## orthorhombic Na2PdSe2 (#36)
DFT-PBEsol results
Hill shear modulus: 13.51 GPa
E_Hill: 35.87 GPa
Poisson's ratio (Hill): 0.327
isotropic aggregate V_P: 3.366 km s⁻¹
shear sound speed (polycrystalline): 1.706 km s⁻¹

## C10H10Cl4N2Pt (C2/m), at 2 GPa
HSE06+D3(BJ) results
calculated band gap: 2.12 eV

## tetragonal Zr2Ta3NbN2 (#99)
PBEsol+DMFT results
highest long-lived on-site d-electron moment in the paramagnetic (PM) phase: 0.085 μB
largest unscreened (instantaneous) d-shell local moment: 1.718 μB
quasiparticle mass renormalisation: 1.015

## orthorhombic NbRh2Co (#40)
DFT-r2SCAN results
incompressibility: 266 GPa

## orthorhombic WMo3VC5 (#38), -2% [001] uniaxial strain
CHGNet 0.3.0 (machine-learned potential) results
mean atomic volume: 10.2 Å³ per atom

## orthorhombic Co5Si (#65), ferromagnetic
DFT-PBEsol results
ΔE_f: -0.21 eV per atom

## rhombohedral Na4CdAs2 (#166)
DFT-r2SCAN results
hole eff. mass (directional harmonic avg.): 0.704 m₀
Hill shear modulus: 11.83 GPa
E_Hill: 30.29 GPa
second-order elastic constant C11: 44.88 GPa
second-order elastic constant C12: 10.64 GPa

## tetragonal CaLaNi4Ge4 (#123)
HSEsol results
D(E) averaged from about 0.2 eV below to about 0.2 eV above E_F: 0.463 states/eV per atom

## Fe5Si (P-62m), -0.5% biaxial strain in the (0001) plane
BLYP results
D(E) averaged from about 0.2 eV below to about 0.2 eV above E_F: 1.127 states/eV per atom
spin polarisation in the vicinity of the Fermi level: -46.59 %
maximum site-projected spin moment: 2.364 μB

## monoclinic InMnI3 (#12)
r2SCAN+rVV10 results
mean atomic volume: 39.4 Å³ per atom

## cubic GdGaO3 (#221)
DFT-HSE06 results
remark: doubtful: it includes the strain energy of another functional's geometry
ΔE_f: -2.61 eV per atom

## orthorhombic Ba2ScBiSn2O9 (#65)
DFT (LDA) results
electron band mass: 0.58 m₀